the wet-etch step in which aqueous H₂F₃⁻ breaks the Si-N bond of the SiCN cluster model Si(CH₃)(NH₂)₂-NHSiH₃ (1 M etchant, 3 more waters treated explicitly, associative channel) was studied in ωB97M-V/SMD//B3LYP-D4 (remark: this method missed its lab check), where its electronic energy of INT3 (adduct) relative to the separated reactants equals -154.3 kJ mol⁻¹, its electronic energy of TS4 (H transfer) relative to the separated reactants equals -121.2 kJ mol⁻¹, its ΔE_elec of adduct IM4 relative to the isolated reactants equals -123.6 kJ mol⁻¹, its electronic energy of TS5 relative to separated reactants, H transfer equals -110.0 kJ mol⁻¹, its ΔE_el(INT5, adduct) vs. separated reactants equals -125.6 kJ mol⁻¹ and its TS6 electronic energy relative to the reactant asymptote, Si-N bond cleavage equals -114.1 kJ mol⁻¹.
Within ωB97M-V/SMD//B3LYP-D4, the aqueous cleavage of the Si-N bond of SiF3-N(SiH3)2 (a cluster model of silicon nitride) by H2O2 (keeping its O-O bond) (3 further explicit waters, etchant at 1 mol/L, associative path) (remark: this method missed its lab check) is found to have an electronic energy of INT3 (adduct) relative to the separated reactants of -52.3 kJ mol⁻¹, an electronic energy of the fourth transition state relative to the separated reactants (Si-O forms) of -39.9 kJ/mol, a ΔE_elec of adduct IM4 relative to the isolated reactants of -49.1 kJ mol⁻¹, an electronic energy of the fifth transition state relative to the separated reactants (3 H transfers) of -37.8 kJ/mol, a ΔE_el(INT5, adduct) vs. separated reactants of -62.7 kJ mol⁻¹ and an electronic energy of the sixth transition state relative to the separated reactants (Si-N breaks and H transfer) of -33.3 kJ/mol.
Within ωB97M-V/SMD//B3LYP-D4, the BN cluster model B(NH₂)₂–NHB(NH₂)₂ undergoing B–N bond cleavage by HF (aq) (1 M etchant, 3 more waters treated explicitly, associative channel) (remark: this method missed its lab check) is found to have an electronic energy of INT3 (adduct) relative to the separated reactants of -60.2 kJ mol⁻¹, an electronic energy of TS4 (B–N bond cleavage) relative to the separated reactants of -33.3 kJ mol⁻¹ and an electronic energy change from the isolated reactants to the product complex of -115.7 kJ mol⁻¹.
Within ωB97M-V/SMD//B3LYP-D4, the aqueous cleavage of the Ta-O bond of TaO(OH)2-OTaO(OH)2 (a cluster model of Ta2O5) by HO2⁻ (keeping its O-O bond) (3 further explicit waters, etchant at 1 mol/L, a path on which the metal first binds the new group) (remark: this method missed its lab check; includes the metal's uptake of water; the metal may hold too few waters; forms with a further bridge, which can be much lower, were left out) is found to have an electronic energy of INT3 with respect to the isolated reactants, target bond still intact and a new group other than water coordinated to the metal of -257.4 kJ mol⁻¹, an electronic energy of TS4 relative to separated reactants, 2 H transfers of -180.2 kJ mol⁻¹, an electronic energy of the fourth intermediate relative to the separated reactants (with the bond whole and a new group other than water on the metal) of -241.6 kJ/mol and an electronic energy change from the isolated reactants to the product complex of -206.4 kJ mol⁻¹.